Task: estimate the rev-vdW-DF2//r2SCAN+rVV10 result for the reaction O-H* + TaCl5 → O-TaCl4* + HCl (first ligand exchange) on hydroxylated m-HfO2(-111) (2.3 terminal OH nm⁻², 2.3 bridging OH nm⁻²) (1.31 nm² cell) (remark: r2SCAN+rVV10 missed its lab check on barriers; other bonds change too; the saddle may be that of another motion).
Answer: forward reaction barrier from the adsorbed state 1.13 eV, transition state energy with respect to the isolated reactants -1.49 eV, Eb,rev from an intermediate state 0.23 eV and maximum uphill energy along the full pathway through desorption, from any state to any later one 1.64 eV

Task: estimate the GGA-PBEsol result for wurtzite AlN co-doped with Mg (8.33% of cation sites) and Zr (8.33% of cation sites) ((0001) film at -2% biaxial strain, one quasi-random Al40Mg4Zr4N48 cell) (remark: not checked against measurements).
Answer: cell length a 3.119 Å and c-axis length 5.085 Å

Q: What does transition-state theory on r2SCAN+rVV10 give for one NH3 molecule in borophosphosilicate glass with a 3:2:14 molar ratio of boron to phosphorus to silicon (model composition Si28B6P4O75) (remark: not checked against measurements; the glass is a bond-switching model; uncertain by an order of magnitude or more; a real film may be far more permeable; in some cells a lower path may be missing, or the barrier is only a lower bound for its path)?
A: The base-10 logarithm of the dilute-gas permeability P in mol/(m s Pa) at 200 °C, median across 5 cells is -20.3, the base-10 logarithm of the dilute-gas permeability P in mol/(m s Pa) at 400 °C, median across 5 cells is -18.8 and the base-10 logarithm of the dilute-gas permeability P in mol/(m s Pa) at 900 °C, median across 5 cells is -17.1.

Q: What does harmonic transition-state theory on RPBE//rev-vdW-DF2 give for the reaction SiBrI* → SiI* + Br* on Si-terminated hexagonal MoSi2(10-11) (remark: the surface itself rearranges)?
A: The base-10 logarithm of the forward reaction rate constant in s⁻¹ at 200 °C is 10.7, the base-10 logarithm of the forward reaction rate constant in s⁻¹ at 300 °C is 11.0, the base-10 logarithm of the forward reaction rate constant in s⁻¹ at 400 °C is 11.2 and the log10 of the reverse rate coefficient in s⁻¹ per surface site at 300 °C, for unit coverages of the reacting species is 6.7.

Task: estimate the r2SCAN+rVV10 result for the etch step (*O)Si(OH)3 + H2O(g) → *OH + Si(OH)4(g) (H2O breaking the last Si-O back bond, with a neighbouring group of the surface as the proton's relay; once the site has reacted with 2 H2O) on amorphous SiO2 with 4.1 OH per nm² (at the Si that starts bonded to O at 1.61, O at 1.61, O at 1.63 and O at 1.65 Å, whose 1.63 Å bond breaks, 1.45 nm² cell) (remark: one patch of a glass that a learned potential made; one site of one small amorphous model; the surface is metastable, as it has a lower form).
Answer: Δμ⊥ per cell (outward positive, post-step minus pre-step surface, any gas product gone) -0.36 e Å

Q: What does r2SCAN+rVV10 give for the reaction SiH2Cl2(g) → SiHCl2* + H* (dissociative adsorption) at the two atoms of one dimer (bare Si and bare Si) on clean silicon (001) 2×1 surface with one antimony atom just beneath the site (2.36 nm² cell) (remark: not checked against measurements)?
A: The adsorption energy before reaction (negative if bound) is -0.40 eV and the energy of reaction, from isolated reactants to product is -2.19 eV.

Task: estimate the HSE06 on r2SCAN geometries result for an O atom (neighbours In at 2.01 Å (which has 5 O), In at 2.04 Å (3 O), In at 2.11 Å (6 O); 2.74 Å from the defect) at an O vacancy holding one H (charge 0; as H on metal; the missing O was bonded to 4 In; nearest metals In at 2.1 Å, In at 2.1 Å, In at 2.6 Å, In at 2.6 Å and In at 2.9 Å) in a-InGaZnO (In:Ga:Zn = 3:1:1) (remark: a learned potential made the glass; it may ionize in a larger cell; this form is never the stable one in HSE06).
Answer: s-orbital spin population in the atom's PAW sphere 0.004 electrons and l = 1 projected spin population in the atom's PAW augmentation sphere 0.066 electrons

Task: estimate the ωB97M-V/SMD//B3LYP-D4 result for the third transition state in the aqueous cleavage of the Si-N bond of Si(OH)3-NHSiH3 (a cluster model of silicon nitride) by HF2⁻ (3 further explicit waters, etchant at 1 mol/L, associative path; at this point: Si-N breaks).
Answer: WBI(Si–N_leaving) 0.09, net atomic charge of the silicon centre from intrinsic atomic orbitals 1.97 e and IAO charge on the leaving N -1.01 e

Q: What does DD-PBE0 on HSE06 geometries give for F_O in α-Al2O3 (charge 0, spin 1/2, about C2 symmetry, nucleus: Al with 5 O at 1.82 to 2.02 Å, with the most spin, mean of 2 alike) (remark: this charge is never the stable one; the isotropic part lacks core polarization)?
A: The ²⁷Al isotropic hyperfine coupling constant is 596 MHz and the ²⁷Al anisotropic hyperfine constant b (A∥ = a + 2b) is 23.7 MHz.

Q: What does r²SCAN give for Cu at the (20-21)[1-210] symmetric tilt grain boundary in hcp Ru (one solute atom per 0.72 nm²) (remark: only its sign was checked against measurements; the host has moments that may be an artifact)?
A: The change in Griffith work of interfacial separation per solute atom (Rice-Wang, negative if embrittling), solute kept at the site where cleavage finds it is -0.56 eV and the change in work of separation per unit area (solute left in its as-cleaved position) is -0.13 J/m².

Q: What does PBE0-D3(BJ)/SMD//B3LYP-D4 give for the aqueous oxidation of the Si-H bond of SiH2F-H by HO2⁻ (3 further explicit waters, etchant at 1 mol/L, multistep oxidation) (remark: this method missed its lab check)?
A: The ΔG(separated reactants → reactant complex) at 25 °C is 29.4 kJ/mol, the ΔG(separated reactants → intermediate adduct) at 25 °C is -34.7 kJ/mol, the Gibbs energy at 25 °C of the second activated complex (formation of H–O, scission of Si–H and O–O, transfer of hydrogen) taking the separated reactants as zero is 20.1 kJ/mol and the G_rel of the product complex (25 °C, reference: infinitely separated reactants) is -456.9 kJ/mol.

Task: estimate the HSE06 (partly with r2SCAN force constants) + T-matrix and Boltzmann transport result for Al_i in diamond (C) (charge -1, no free-carrier scattering, 1e20 defects/cm³) (remark: the same calculation in r2SCAN missed its lab check on dopants that give free carriers; from a small supercell, whose images affect the defect strongly).
Answer: average phonon-defect scattering rate at 4 THz due to force-constant changes only 0.77 ns⁻¹, average phonon-defect scattering rate at 6 THz due to force-constant changes only 4.5 ns⁻¹, average phonon-defect scattering rate at 8 THz due to force-constant changes only 18 ns⁻¹, average phonon-defect scattering rate at 12 THz due to force-constant changes only 140 ns⁻¹, average phonon-defect scattering rate at 16 THz due to force-constant changes only 230 ns⁻¹ and average phonon-defect scattering rate at 24 THz due to force-constant changes only 230 ns⁻¹

Task: estimate the r2SCAN+rVV10 result for Hf(MeCp)2Me(OMe) adsorbed on bare Cu2O(111) (coverage 0.81 per nm², intact) (remark: at best metastable, as a reacted form is lower in r2SCAN+rVV10).
Answer: E_def(surface) 0.96 eV, adsorbate deformation energy 2.27 eV, interaction energy of adsorbate and substrate frozen in their adsorbed geometries -5.38 eV and change in nonlocal dispersion energy on adsorption -1.08 eV

Task: estimate the harmonic transition-state theory on optB88-vdW//rev-vdW-DF2 result for the dissociation of Al(Me-amd)Cl* into Al(Me-amd)* and Cl* on Al/Rh-terminated RhAl(110) (Me-amd: N,N'-dimethylacetamidinate) (remark: the same calculation in rev-vdW-DF2 missed its lab check on barriers).
Answer: base-10 logarithm of the forward reaction rate constant in s⁻¹ at 200 °C 9.7, base-10 logarithm of the forward reaction rate constant in s⁻¹ at 300 °C 10.4, base-10 logarithm of the forward reaction rate constant in s⁻¹ at 400 °C 11.0 and log10 of the reverse rate coefficient in s⁻¹ per surface site at 300 °C, for unit coverages of the reacting species 10.7

Q: What does r2SCAN + T-matrix give for the In vacancy in zincblende InAs (charge -3) (remark: not checked against measurements; the defect's scattering is probably a little low; a weak resonance can come from the cell's size; the host's gap nearly or wholly closes in this functional; a lower structure may have been missed; this charge state may not be the stable one)?
A: The resonance frequency for phonon scattering is 2.4 THz.

Task: estimate the ωB97M-V/SMD//B3LYP-D4 result for Ge–Ge oxidation in Ge(GeH3)3–GeH3 (Ge cluster model) by CH3CO3H(aq) (3 further explicit waters, etchant at 1 mol/L, one-step oxidation) (remark: this method missed its lab check; probably too high, as this functional overestimates saddles with a long O-O bond).
Answer: Gibbs energy of the transition state relative to the separated reactants (2 Ge-O bonds form, Ge-Ge breaks and O-O breaks, 25 °C) 150.0 kJ/mol

Q: What does vdW-DF2 give for hexafluorobutadiene adsorbed on bare NiSi(010), in the setting Pnma, whose b is the shortest axis (coverage 0.89 per nm², intact) (remark: the thin slab distorts; the surface is metastable, as it has a lower form; at best metastable, as a reacted form is lower in r2SCAN+rVV10)?
A: The shortest interfacial C-Si bond, adsorbate C to substrate Si is 2.00 Å.

Q: What does LAK + Boltzmann transport give for fcc Cu(100) with an ordered adlayer of one O atom per two primitive surface cells (c(2×2) pattern, 13 Å² surface cell) (remark: the same calculation in r2SCAN missed its lab check; the layer's order was imposed)?
A: The drift-momentum loss fraction 1 − p on electron scattering (specular = 0) is 0.097 and the resistivity increase due to surface scattering times film thickness, per surface, for thick films is 1.11 μΩ cm nm.

Task: estimate the RPBE result for O diffusion along the Σ9 (114)[1-10] symmetric tilt grain boundary in bcc Mo (remark: the same calculation in r2SCAN missed its lab check).
Answer: O_i migration barrier, [1-10] direction 0.80 eV and O_i migration barrier, [22-1] direction 2.18 eV

Q: What does r2SCAN with HSE06 band edges give for Ba_Ce in ceria (CeO2) [Fm-3m] (remark: r2SCAN misplaces the host's 4f levels; the host's gap may be too narrow; the carriers probably lie mostly on the host's atoms)?
A: The (+2/0) charge transition level above the VBM is 0.93 eV, the (+2/0) charge transition level below the CBM is 2.70 eV, the (0/−2) charge transition level above the VBM is 1.10 eV and the (0/−2) charge transition level below the CBM is 2.53 eV.

Task: estimate the r²SCAN result for a Ga atom (neighbours O at 1.83, 1.86, 1.87 and 1.88 Å; nearest metal Zn at 2.89 Å) in amorphous InGaZnO4 (cooled at 270 K/ps) (defect-free, quenched sample 4) (remark: not checked against measurements; a learned potential made the glass).
Answer: ΔEB(Ga 1s, initial state) with respect to the pristine-film Ga average 0.15 eV

Task: estimate the optB86b-vdW result for bilayer InSe (parallel, AbbA BccB → AbbA CaaC sliding) (at +4% biaxial strain, sites lettered from the bottom, anions in capitals) (remark: not checked against measurements).
Answer: lattice constant (fixed at the monolayer value under this strain) 4.183 Å, change in the potential step ΔV = V(vacuum above) − V(vacuum below) -43.2 mV, 2D ferroelectric polarization (half the magnitude of the out-of-plane dipole change per area on switching) 0.191 pC/m, 2D elastic coefficient C11 for an individual layer 40.0 N/m and 2D elastic coefficient C12 for an individual layer 7.4 N/m

Task: estimate the r²SCAN result for H_i in Os [P63/mmc] (most stable site, H next to 6 Os).
Answer: net Bader charge of hydrogen -0.15 e and H Bader volume 2.2 Å3

Task: estimate the r²SCAN result for interstitial O next to interstitial O in bixbyite In2O3 [Ia-3] (charge 0, C1 symmetry, local vibrational mode: the 2nd highest of 2, mainly a stretch of O-O) (remark: its lab check passed, but had no case like this).
Answer: ¹⁶O → ¹⁸O isotope shift of the harmonic frequency (both defect O atoms substituted) -25.2 cm-1 and isotopic shift in harmonic frequency on substituting ¹⁸O for ¹⁶O at a site 1.49 Å from the defect's O -25.9 cm-1